Calculated properties

With HSE06 hybrid DFT, we obtain for Ag2CuGaS4 (I-4) a calculated energy band gap of 0.00 eV.